Simulation summary

According to r²SCAN + spin-orbit coupling, holes in Ca4MgSi2N6 (Fddd) has a Seebeck coefficient at 900 K (doping 1e+18 per cm³) of 762 μV/K, a Seebeck coefficient at 900 K (doping 1e+19 per cm³) of 563 μV/K, a Seebeck coefficient at 900 K (doping 1e+20 per cm³) of 365 μV/K and a Seebeck coefficient at 900 K (doping 1e+21 per cm³) of 169 μV/K.
According to HSE06 + spin-orbit coupling, holes in LiBaPO4 (P31c) has a Seebeck coefficient at 900 K (doping 1e+18 per cm³) of 821 μV/K, a Seebeck coefficient at 900 K (doping 1e+19 per cm³) of 623 μV/K, a Seebeck coefficient at 900 K (doping 1e+20 per cm³) of 425 μV/K and a Seebeck coefficient at 900 K (doping 1e+21 per cm³) of 230 μV/K.